| crystal | space group | method | remark | result |
|---|---|---|---|---|
| Rb2Ba2O3 | R-3m | diffusion Monte Carlo on cohesion (with LDA's fixed nodes) | - | diffusion Monte Carlo cohesive energy 3.89 eV atom⁻¹ |
| beta-NaFeO2-type lithium thiogallate | - | r2SCAN meta-GGA | - | total magnetic moment per atom 0.00 μB/atom |
| BeMgSi2P4 | I-4 | LAK | - | average volume per atom 19.0 A^3/atom |
| ThRu2Si2 | I4/mmm | r2SCAN meta-GGA | - | E_f -0.99 eV atom⁻¹ |
| beta-ferric oxide | - | r²SCAN+U | - | energy gain of the lowest magnetic state found (collinear or noncollinear) over the trial's own order 0.0 meV per magnetic atom; stabilisation energy of non-collinear magnetic order at fixed crystal structure 4.2 meV per magnetic atom; stabilisation energy of non-collinear magnetic order with respect to the lowest-energy collinear order 0.0 meV per magnetic atom; energy lowering from the most stable planar or collinear to a non-coplanar spin structure 0.0 meV per magnetic atom; ΔE = E(FM) − E(lowest order, noncollinear included) 126 meV per magnetic atom; magnetization allowing for noncollinear spins 0.00 T |
| Co2Si | Pnma | r2SCAN meta-GGA | not an altermagnet | maximum spin polarization of the current over all directions 0.00 %; maximum altermagnetic splitting ΔE_max 0.00 eV; mean altermagnetic band splitting 0.000 eV |
| nickel orthosilicate | Fd-3m | HSE06, on the structure from r²SCAN+U | - | electronic contribution to the dielectric constant 3.80 |
| FeTaP | Pnma | r2SCAN meta-GGA | - | calculated bandgap 0.00 eV |